Formula, Space group, Method, Remark, ΔHf [eV atom⁻¹]
hexagonal Al1 B6 Hf2, "P6/mmm, No. 191", HSE06, doubtful: it includes the strain energy of another functional's geometry, -0.67
monoclinic Co4 Cu1 Ni8, "C2/m, No. 12", PET-OMat-S (machine-learned potential), -, 0.02
V2GaC, R3m, MACE-MPA-0 (machine-learned potential), -, -0.52
monoclinic ordered LaAs0.4P0.4Sb0.2, "C2/m, No. 12", MACE-MPA-0 (machine-learned potential), -, -1.50
monoclinic Au1 In6 Pd5, "P2/m, No. 10", PET-OMAD-S (machine-learned potential), doubtful, -0.45
tetragonal ordered CoGe0.2Si0.8, "P4/m, No. 83", HSE06, doubtful: it includes the strain energy of another functional's geometry, -0.05
HfZr2TiSi4O16, P-4m2, MACE-MPA-0+D3(BJ) (machine-learned potential), -, -3.27
monoclinic Hf1 Ni4 P4 Ti1 Zr1, "Pm, No. 6", BEEF-vdW, doubtful: it includes the strain energy of another functional's geometry, -0.94
tetragonal Au1 In2 Pd1, "P4/mmm, No. 123", PBEsol, -, -0.31
CdHg2Se2Te, Cmc21, PBEsol+D3(BJ), doubtful: it includes the strain energy of another functional's geometry, -0.17
rhombohedral O6 Pb3 Sn1, "R-3, No. 148", r²SCAN+rVV10, doubtful: it includes the strain energy of another functional's geometry, -1.38
orthorhombic Cu1 Ni1 Pt1 Ru1, "Imm2, No. 44", MACE-MPA-0 (machine-learned potential), -, 0.11